Cr2MnO6Ti in R3, No. 146 by r2SCAN+U -> electron effective mass 5.70 m_e
CoO8V3 in Iba2, No. 45 by r2SCAN+U -> electron effective mass 5.90 m_e
ZnNiO2 in R-3m by r2SCAN+U -> electron effective mass 0.27 m_e
Cl8Na3PbTl3 in R-3m, No. 166 by r2SCAN+rVV10 -> electron effective mass 0.60 m_e
ErO4Sb in P2_1/c, No. 14 by r²SCAN -> electron effective mass 0.50 m_e
Cu3NbSTe3 in R3m, No. 160 by r2SCAN+rVV10 -> electron effective mass 1.00 m_e
RaGa2SiS6 in P1 by r²SCAN -> electron effective mass 0.52 m_e
AsPRb2Zn2 in P-6m2, No. 187 by r2SCAN+rVV10 -> electron effective mass 0.15 m_e
Br9K3Mn2Sn in P-3m1, No. 164 by r2SCAN+U+rVV10 -> electron effective mass 0.36 m_e
ordered Mg0.8Zn0.2O in C2/m, No. 12 by r²SCAN -> electron effective mass 0.36 m_e
Li2GeO3 (lithium metagermanate) in Cmc2_1, No. 36 by r²SCAN -> electron effective mass 0.54 m_e
Al5O12Sc3 in Ia-3d, No. 230 by r²SCAN -> electron effective mass 1.90 m_e
C11H15NO7S2V in P-1, No. 2 by r2SCAN+rVV10 -> electron effective mass 12.00 m_e
CaI6Mn2 in P-31m, No. 162 by r2SCAN+U+rVV10 -> electron effective mass 1.70 m_e
CaGa2Te4 in I-4, No. 82 by r2SCAN+rVV10 -> electron effective mass 0.46 m_e
Ba2O13Y2Zn8 in Cm, No. 8 by r²SCAN -> electron effective mass 0.44 m_e